Within r²SCAN on HSE06 geometries, C on O's site next to Y on Hf's site in monoclinic HfO2 in P21/c (charge 0, spin 1/2, on the O site with 3 Hf at a mean 2.08 Å, about C1 symmetry, nucleus: Hf with 6 O at 2.07 to 2.27 Å and 1 C at 2.23 Å, 2.23 Å from the atom with the most spin) (remark: the isotropic part lacks core polarization) is found to have a ¹⁷⁷Hf isotropic hyperfine parameter a_iso of -26.4 MHz and a ¹⁷⁷Hf anisotropic hyperfine parameter b (A∥ = a + 2b) of 1.01 MHz.